First-principles data

- α-Al₂O₃, platinum replacing aluminum (Pt_Al), charge -1, spin 1, about C3 symmetry, nucleus: Al with 6 O at 1.81 to 1.99 Å, 3.59 Å from the atom with the most spin, mean of 3 alike: DD-PBE0 on HSE06 geometries (remark: the isotropic part lacks core polarization) isotropic hyperfine parameter a for ²⁷Al 1.21 MHz, b(²⁷Al) = (A∥ − A_iso)/2 0.47 MHz
- wurtzite AlN, yttrium-zinc pair (Y_Al–Zn_Al), charge +1, spin 1, about C1 symmetry, nucleus: Al with 4 N at 1.85 to 1.88 Å, 1.87 Å from the atom with the most spin: DD-PBE0 on HSE06 geometries (remark: the isotropic part lacks core polarization) isotropic hyperfine parameter a for ²⁷Al -12.5 MHz, b(²⁷Al) = (A∥ − A_iso)/2 0.42 MHz